r2SCAN molecular dynamics predicts that one impact of a neutral 50 eV Ar atom on amorphous SiO2 with 1.4 free OH groups per nm² (incident at 55° from the normal, on a line that passes 1.36 Å from O 3.6 Å below the top and 1.60 Å from O 4.2 Å below the top, slab at 0 K, depths below the host's highest atom, negative above it) (remark: the total energy wasn't well conserved; one trajectory, not a mean; a learned potential made the glass) has a kinetic energy of the slab (at 508.3 fs) of 7.26 eV.